Computed values

Cr7 Ir1 (I4/mmm) by SevenNet-0 (machine-learned potential) (remark: without LO-TO splitting) -> highest zone-center phonon frequency 232 cm⁻¹
Au2 La1 Ti1 Zn1 (I-4m2) by SevenNet-l3i5 (machine-learned potential) -> bulk modulus 83 GPa
NaLaLiInCl6 (R3) by MS0 -> formation energy -1.9 eV per atom
Be1 Cd1 Te4 Zn2 (P-4m2) by GGA-PBEsol -> volume 28 Å³ per atom